DFT results

AlInGa4P4As2 (Cm) | r²SCAN (remark: doubtful: it includes the strain energy of another functional's geometry) | E_mix (ref. InGa2P2As and AlGa2P2As, both Imm2) 3.669 meV/atom